[HSE06 ΔSCF on r2SCAN+rVV10 geometries] pristine (-111) facet of m-ZrO2, C atom (in C6H18N3Zr; bonded to 3 H and N; C-N 1.46 Å) of reacted Zr(NMe2)4 (split into C6H18N3Zr (on O and Zr) and C2H6N (on Zr)), adsorption density 0.75 nm⁻² (remark: its lab check passed, but had no case like this; other products may be lower): E_B(C 1s) (adsorbate-free surface E_vac = 0, calibrated to one experimental line) = 289.99 eV
[r2SCAN ΔSCF on r2SCAN+rVV10 geometries] amorphous SiO2 with 4.1 OH per nm², C atom (bonded to 3 H and In; C-In 2.18 Å; one of 2 alike) of intact adsorbed InMe3, coverage 0.69 per nm² (remark: its lab check passed, but had no case like this; one small patch, and a learned potential made the glass; the surface is metastable, as it has a lower form): E_B(C 1s) (adsorbate-free surface E_vac = 0, calibrated to one experimental line) = 289.01 eV
[RPBE ΔSCF on r2SCAN+rVV10 geometries] clean (010) face of orthorhombic NiSi (Pnma, shortest axis b), C atom (in C2H5Ga; bonded to 2 H, C and Ga) of reacted GaEt3 (split into C2H5Ga (on Ni) and 2 × C2H5 (on Si)), adsorption density 0.89 nm⁻² (remark: its lab check passed, but had no case like this; the thin slab distorts; the surface is metastable, as it has a lower form; other products may be lower): carbon 1s electron binding energy below the Fermi level after calibration against a single experimental peak = 284.10 eV
[RPBE ΔSCF on r2SCAN+rVV10 geometries] TiN(111), with a full layer of O in the places of the next N, and H on one O in three, C atom (in CH3O3S, which has no bond to the surface; bonded to 3 H and S) of reacted MeSO3H (split into CH3O3S (with no bond to the surface) and H (on O)), coverage 1.08 per nm² (remark: its lab check passed, but had no case like this; an idealized termination; other products may be lower; the hole is probably overscreened in this small cell; a charge-transfer final state, so the main line may lie higher): carbon 1s electron binding energy below the Fermi level after calibration against a single experimental peak = 286.35 eV
[PBEsol ΔSCF on r2SCAN+rVV10 geometries] pristine α-Al2O3(0001), C atom (bonded to 3 H and C; 2.9 Å above the adsorbate-free surface's top heavy atom) of intact adsorbed AlEt3, adsorption density 0.73 nm⁻² (remark: its lab check passed, but had no case like this; at best metastable, as a reacted form is lower): E_B(C 1s) (adsorbate-free surface E_vac = 0, calibrated to one experimental line) = 289.72 eV
[r2SCAN ΔSCF on r2SCAN+rVV10 geometries] clean (110) surface of molybdenum, C atom (bonded to 3 C) of intact adsorbed Pt(MeCp)Me3, adsorption density 0.89 nm⁻² (remark: its lab check passed, but had no case like this; partly dissociated, with a bond stretched by over 18%): carbon 1s electron binding energy below the Fermi level after calibration against a single experimental peak = 283.88 eV
[r2SCAN ΔSCF on r2SCAN+rVV10 geometries] clean (0001) surface of ruthenium, C atom (in C4H9S; bonded to 2 H and 2 C; one of 2 alike) of reacted BuSH (split into C4H9S (on Ru) and H (on Ru)), adsorption density 0.99 nm⁻² (remark: its lab check passed, but had no case like this; other products may be lower): carbon 1s electron binding energy below the Fermi level after calibration against a single experimental peak = 284.50 eV
[RPBE ΔSCF on r2SCAN+rVV10 geometries] clean (110) surface of tungsten, C atom (in C6H13S; bonded to 3 H and C) of reacted HexSH (split into C6H13S (on W) and H (on W)), adsorption density 0.88 nm⁻² (remark: its lab check passed, but had no case like this; other products may be lower): carbon 1s electron binding energy below the Fermi level after calibration against a single experimental peak = 284.66 eV
[PBEsol ΔSCF on r2SCAN+rVV10 geometries] surface-hydroxylated m-HfO2(-111) (2.3 OH_t and 2.3 OH_br per nm²), C atom (bonded to 2 H, C and Zn, and to Hf of the surface) of intact adsorbed ZnEt2, adsorption density 0.76 nm⁻² (remark: its lab check passed, but had no case like this): E_B(C 1s) (adsorbate-free surface E_vac = 0, calibrated to one experimental line) = 288.81 eV
[PBEsol ΔSCF on r2SCAN+rVV10 geometries] clean (111) surface of iridium, C atom (bonded to 3 H and N; one of 8 alike) of intact adsorbed Zr(NMe2)4, adsorption density 0.98 nm⁻² (remark: its lab check passed, but had no case like this): carbon 1s electron binding energy below the Fermi level after calibration against a single experimental peak = 284.62 eV
[PBEsol ΔSCF on r2SCAN+rVV10 geometries] bare, unpassivated amorphous InGaZnO4, C atom (bonded to 3 H and C) of intact adsorbed Pt(MeCp)Me3, adsorption density 0.86 nm⁻² (remark: its lab check passed, but had no case like this; one small patch, and a learned potential made the glass): E_B(C 1s) (adsorbate-free surface E_vac = 0, calibrated to one experimental line) = 290.98 eV
[PBEsol ΔSCF on r2SCAN geometries] m-phase HfO2(001) contacted on both sides by TaC(001), C atom (bonded to 1 Hf at 2.23 Å and 5 Ta at 2.23 to 2.41 Å; in the electrode's outer plane) in a stack (remark: atoms' shifts narrowly missed their lab check; one small model of the interface): C 1s CEBE (zero at E_F, scale calibrated to one measured line) = 283.19 eV, C 1s core-level shift (CLS) with respect to the mean line inside the electrode = -0.15 eV, initial-state C 1s binding-energy shift with respect to the average line position in the electrode interior = -0.14 eV, final-state (screening) contribution to the C 1s binding-energy shift, referenced to the electrode-interior average = -0.01 eV
[r2SCAN ΔSCF on r2SCAN+rVV10 geometries] gaseous dicarbonyl(cyclopentadienyl)cobalt (CoCp(CO)2), C atom (bonded to O and Co; one of 2 alike), isolated molecule: C 1s photoelectron peak position on a vacuum-referenced binding-energy scale calibrated with one experimental line = 292.82 eV, C 1s binding energy shift relative to C bonded to 4 H in gas-phase CH4 = 1.98 eV, initial-state term of ΔE_B(C 1s) relative to C attached to 4 H in CH4 gas = 3.39 eV, final-state effect on the C 1s core-electron binding energy shift from C bonded to 4 H in gaseous CH4 = -1.41 eV
[PBEsol ΔSCF on r2SCAN+rVV10 geometries] clean (111) surface of aluminum, C atom (bonded to 3 H and Si; one of 3 alike) of intact adsorbed SiMe3(NMe2), adsorption density 0.91 nm⁻² (remark: its lab check passed, but had no case like this; the hole is probably overscreened in this small cell): carbon 1s electron binding energy below the Fermi level after calibration against a single experimental peak = 285.05 eV
[PBEsol ΔSCF on r2SCAN+rVV10 geometries] bare CoSi2(111) slab whose topmost trilayer is Si–Co–Si, C atom (in C4H12NSi; bonded to 3 H and C; one of 2 alike) of reacted SiH3(NEt2) (split into C4H12NSi (on Co and Si) and H (on Co and Si)), adsorption density 0.91 nm⁻² (remark: its lab check passed, but had no case like this; other products may be lower): carbon 1s electron binding energy below the Fermi level after calibration against a single experimental peak = 284.72 eV
[PBEsol ΔSCF on r2SCAN+rVV10 geometries] gaseous N-methylmethanimine (MeNCH2), C atom (bonded to 3 H and N), isolated molecule: C 1s photoelectron peak position on a vacuum-referenced binding-energy scale calibrated with one experimental line = 291.62 eV, C 1s binding energy shift relative to C bonded to 4 H in gas-phase CH4 = 0.78 eV